compound & symmetry & case & method & result \\
\hline
NbWCo4 & F-43m, cubic & Fe dopant on a W site (Fe_W), 1 out of 4 & PBE & N(E) within ~0.4 eV of E_F 1.515 states/eV per atom; spin polarization around the Fermi energy -17.93 %; net magnetic moment of the simulation cell (spin only) 10.56 μB; largest local magnetic moment (spin contribution) 2.507 μB \\
TiIrO4 & Cmmm & - & PBE & N(E) within ~0.4 eV of E_F 0.380 states/eV per atom \\